DFT results

| Formula | System | Functional | Remark | Result |
|---|---|---|---|---|
| 5-layer stack of InSe in AbbA BccB AbbA BccB CaaC stacking | registry given bottom first, anions in caps | r2SCAN+rVV10 | not checked against measurements | Γ-valley conduction band edge Ec relative to the vacuum level on the upper side -4.576 eV; wavefunction weight on layer 1 from the bottom at the conduction band edge Ec 14 %; wavefunction weight on layer 2 from the bottom at the conduction band edge Ec 24 %; wavefunction weight on layer 3 from the bottom at the conduction band edge Ec 26 %; wavefunction weight on layer 4 from the bottom at the conduction band edge Ec 22 %; wavefunction weight on layer 5 from the bottom at the conduction band edge Ec 14 % |
| 5-layer stack of H-MoTe2 in AbA BcB CaC BcB CaC stacking | registry given bottom first, anions in caps | r2SCAN+rVV10 | not checked against measurements | vacuum-aligned CBM at fractional position 0.60 along Γ→K (top-side vacuum reference) -4.021 eV; wavefunction weight on layer 1 from the bottom at the conduction band edge Ec 19 %; wavefunction weight on layer 2 from the bottom at the conduction band edge Ec 31 %; wavefunction weight on layer 3 from the bottom at the conduction band edge Ec 24 %; wavefunction weight on layer 4 from the bottom at the conduction band edge Ec 20 %; wavefunction weight on layer 5 from the bottom at the conduction band edge Ec 6 % |